hafnium tantalum niobium carbide HfTaNb₂C₄ [R3m, rhombohedral], (112̄0) face, film 7.9 angstroms in thickness / r²SCAN+SOC / DOS within ~0.2 eV of E_F 0.323 states/eV per atom
calcium scandium boride CaScB₄ [P6/mmm, hexagonal] / DFT (r2SCAN) / cell length a 3.189 angstrom / length of lattice vector c 7.549 angstrom / crystal density 3.204 g/cc / average nearest-neighbor distance ⟨d_NN⟩ 2.107 angstrom / minimum atomic pair distance r_min 1.841 angstrom
Au2InSn [R3m] / PET-OMat-S (machine-learned potential) / stiffness matrix element C11 62.72 GPa / stiffness matrix element C12 63.43 GPa / stiffness matrix element C13 64.50 GPa / stiffness matrix element C33 77.58 GPa / stiffness matrix element C44 21.60 GPa
Pd-Ni-Cu compound Pd₆NiCu [P4/mmm, tetragonal], neutral nickel-on-copper antisite defect, 32 atoms/cell / PBEsol+DMFT / max. long-lived d moment (PM state) 0.840 μ_B / largest equal-time local magnetic moment of any d shell 1.051 μ_B
orthorhombic bismuth metasilicate [Cmc2₁, orthorhombic], titanium on the bismuth site, 1/8 substitution / SCAN0 / calculated largest spacing between adjacent energy levels near the Fermi level 3.538 eV / calculated gap between the highest occupied and lowest unoccupied levels 3.538 eV / net spin magnetisation per cell 1 μ_B / largest atomic spin magnetic moment 0.896 μ_B
fluorite-type platinum dialuminide [Fm3̄m, cubic], bismuth on the aluminum site, 1/16 substitution / vdW-DF-C09 (remark: doubtful: it includes the strain energy of another functional's geometry) / energy of substitution 1.91 eV
Na₄LiSbO₅ [Cm, monoclinic] / SCAN / calculated energy band gap 2.47 eV
Ca-Zr-Ir compound CaZrIr₂ [P4/mmm, tetragonal], (110) face, film 4.5 angstroms in thickness / HSE03 / calculated energy band gap 0.00 eV
Zr-Ag compound ZrAg₅ [P4/mmm, tetragonal], (110) face, film 4.1 angstroms in thickness / PET-MAD-S 1.6 (machine-learned potential) / surface energy σ 1.23 J m⁻²
lutetium zinc oxide Lu₂ZnO₄ [C2/m, monoclinic], neutral oxygen monovacancy (site 2 of 4), 28 atoms/cell / hybrid DFT (HSE06) / calculated largest spacing between adjacent energy levels near the Fermi level 2.759 eV / calculated gap between the highest occupied and lowest unoccupied levels 2.759 eV
chalcopyrite silver aluminum selenide, lead on the silver site, 1/10 substitution / DFT-PBEsol / energy of substitution 1.42 eV
Ti₃Br₅Cl [Cm, monoclinic] / HSE06+D3 / average distance from Cl to its 3 nearest neighbors 2.450 angstrom / average distance from Br to its 3 nearest neighbors 2.582 angstrom
W₂MoGe₃Si₃ [I4mm, tetragonal] / DFT-PBEsol (remark: without LO-TO splitting) / highest optical phonon frequency at Γ 405 cm⁻¹
Bi₄SeS₂Te₃ [Pm, monoclinic] / rev-vdW-DF2 / mean atomic volume 30.7 Å3/atom
Ru-Rh-Al compound RuRh₅Al₆ [Immm, orthorhombic] / HISS / DOS within ~0.4 eV of E_F 0.109 states/eV per atom
In₄Al₂NP₅ [Pm, monoclinic], neutral aluminum-on-phosphorus antisite defect (site 1 of 5), 24-atom supercell, elemental reference states / DFT (r2SCAN) (remark: doubtful) / formation energy 3.69 eV
Ti₃Cr₃CN₅ [P3m1, trigonal], neutral chromium monovacancy (site 1 of 3), 48 atoms/cell / hybrid DFT (HSE06) (remark: not the ground state) / DOS within ~0.4 eV of E_F 0.167 states/eV per atom / spin polarization ratio near the Fermi energy 1.77 % / net spin magnetisation per cell 30.65 μ_B / largest atomic spin magnetic moment 2.644 μ_B
RbAgC2 [P4/mmm], Cs substituting for Rb, 1 in 8 / DFT (r2SCAN) / calculated largest spacing between adjacent energy levels near the Fermi level 2.777 eV / calculated gap between the highest occupied and lowest unoccupied levels 2.777 eV
cesium indium bismuth iodide Cs₂InBiI₆ [R3̄, rhombohedral], (101̄0) face, film 10.2 angstroms in thickness / DFT (LDA) / ionization energy 5.52 eV
In₅Ga₃Te₃Se₅ [P1, triclinic], neutral selenium monovacancy (site 2 of 5), 32-atom supercell, elemental reference states / r²SCAN+D3(BJ) / formation energy 2.81 eV
VIrGa, (10-10) film, about 12 Å thick (on the ordered crystal's own axes), with In for the outermost Ga / DFT-PBEsol / vacuum work function 4.53 eV
potassium mercury chloride K₂HgCl₄ [C2/m, monoclinic] / DFT-PBEsol / lowest optical-branch frequency at the BZ center (negative for an imaginary mode) 31.89 cm⁻¹ / average high-frequency dielectric constant 3.155 / direction-averaged n(0) 1.776
Ca-Mg-Pt compound Ca₂MgPt₂, thin film exposing the (100) face, t ≈ 9 Å, outermost Ca atoms replaced with Cd / DFT (r2SCAN) (remark: doubtful) / DOS within ~0.2 eV of E_F 0.377 states/eV per atom
Y-Mn-Pt-Al compound Y₂MnPt₃Al₄ [P4̄m2, tetragonal] / DFT (r2SCAN) / cell length a 4.137 angstrom / length of lattice vector c 10.74 angstrom